DFT results

H-modified Si(100) (10.2 H atoms/nm² added to the clean p(2×2) buckled-dimer surface), recoil ejection of SiH2 from the surface, whole SiH$_2$ group kicked along the outward surface normal, 2 Si–Si bonds to the surface, group's Si atom 1.27 Å below the topmost atom, 1.18 nm² cell, 0 K
functional: r2SCAN meta-GGA
remark: Bader's method divides the host's own bonds unreliably
Bader partial charge on the recoil silicon atom before it is kicked: 1.20 e
mean Bader charge on the bonded Si neighbors before the kick: 0.03 e